{"formula": "ZnIn2S4 (zinc indium sulfide)", "sg": "P4122, no. 91", "xc": "r²SCAN+rVV10", "ΔHf [eV per atom]": -0.78}
{"formula": "AcNiC2 (actinium nickel carbide)", "sg": "P4/nmm, no. 129", "xc": "r2SCAN", "ΔHf [eV per atom]": 0.02}
{"formula": "PbZrO3 (lead zirconium oxide)", "sg": "Amm2, no. 38", "xc": "r2SCAN", "ΔHf [eV per atom]": -2.71}
{"formula": "AlCdSiP3", "sg": "P21, no. 4", "xc": "r²SCAN+rVV10", "ΔHf [eV per atom]": -0.42}